| compound | case | theory | remark | result |
|---|---|---|---|---|
| amorphous In-Ga-Zn oxide (In:Ga:Zn = 3:1:2) | O atom (bonded to 3 In at 2.03 to 2.14 Å), defect-free, quenched sample 6 | LAK on r2SCAN geometries | such values missed their lab check; a learned potential made the glass | ¹⁷O QCC (C_Q) 4.70 MHz |
| pair of neutral Y and La atoms in vacuum | state: lowest found, energy reference: free atoms | scalar-relativistic MP2 | not checked against measurements | interaction energy at a separation of 1.4 Å 57.47 eV; interaction energy at a separation of 1.5 Å 38.61 eV; interaction energy at a separation of 1.6 Å 25.74 eV; interaction energy at a separation of 1.8 Å 10.78 eV; interaction energy at a separation of 2 Å 3.214 eV; interaction energy at a separation of 2.2 Å -0.169 eV |
| reaction Ni(CH2CHCH2)(Cp)* → Ni(CH2CHCH2)* + (Cp)* on Al/Ni-terminated NiAl(110) precovered with 2.1 CH2CHCH2 per nm² | periodic surface cell of 0.94 square nanometres | rev-vdW-DF2 | a lower path may have been missed; DFT didn't follow the whole path | dTS(Ni-C), breaking bond 3.39 Å; imaginary frequency of the transition state (magnitude, rigid slab) 25 1/cm; net adsorbate charge at the transition state from Bader analysis -1.01 e; change in forward activation energy on including zero-point energy -0.11 eV |
| gas-phase dissociation SiMe(OH) → SiMe + OH | - | PBE0-D3(BJ)//ωB97X-D3(BJ) | not checked against measurements | 0 K bond dissociation energy 5.06 eV |
| InGaZnO4 in a low-density amorphous state at 5.53 g/cm³ | O atom (bonded to 3 In and 1 Ga; 3.01 Å from the defect) at an O vacancy holding one H (charge +1; as H on metal; the missing O was bonded to 4 In; nearest metals In at 2.2 Å, In at 2.3 Å, In at 2.5 Å, In at 2.5 Å and Ga at 3.5 Å) | r2SCAN | such values missed their lab check; a learned potential made the glass | ¹⁷O QCC (C_Q) -2.78 MHz; EFG asymmetry parameter η 0.88 |
| clean Si(001)-(2×1) | reaction C2H2(g) → C2H2* (addition to dangling bonds; one C atom bonds to each site) at the two atoms of one dimer (bare Si and bare Si), 2.36 nm² simulation cell | transition-state theory on HSE06-D3(BJ)//r2SCAN+rVV10 | r2SCAN+rVV10 missed its lab check on barriers; a barrierless path may exist | log k (base 10, s⁻¹) referenced to the adsorbed state, T = 400 °C 11.7; log k (base 10, s⁻¹) referenced to the adsorbed state, T = 600 °C 11.8; log k (base 10, s⁻¹) referenced to the adsorbed state, T = 800 °C 11.9; log k (base 10, s⁻¹) referenced to the adsorbed state, T = 1000 °C 12.0 |
| gaseous SnEtCl⁻ | doublet, anion of: chloro(ethyl)tin | ωB97X-D3(BJ) | - | Hirshfeld partial charge on tin -0.21 e; charge on the ethyl moiety from Hirshfeld population analysis -0.36 e; Hirshfeld partial charge on chlorine -0.43 e; Hirshfeld atomic spin population of tin 0.86; Hirshfeld spin population on the ethyl ligand 0.09; Hirshfeld atomic spin population of chlorine 0.05 |
| 2H-phase WS2 (P63/mmc) with 12.5% substitution of Nb for W (dopant density 2.3×10²¹ cm⁻³) | layered bulk crystal, periodic neutral dopants, pristine r2SCAN+rVV10 cell, no SOC | r2SCAN on r2SCAN+rVV10 geometries | not checked against measurements | computed host bandgap before doping 1.149 eV |